DFT results

Compound, Space group, System, Theory, Result, measured
NiAs-type vanadium phosphide, "P6_3/mmc, no. 194", -, PET-OMAD-S (machine-learned potential), formation energy -0.92 eV/atom, formation enthalpy = -255.2 kJ/mol (298 K)
Cd4Se3Te, "P4/mmm, no. 123", "Bi substituting for Te, 1 in 4", MACE-MPA-0 (machine-learned potential), substitution energy 0.91 eV, -
Pb3C2Ge(11-20) surface, "P3m1, no. 156", 7.8 Å film, r2SCAN meta-GGA, work function 4.20 eV, -
ScGaO3, R-3, -, HSEsol, calculated VBM–CBM gap 5.72 eV, -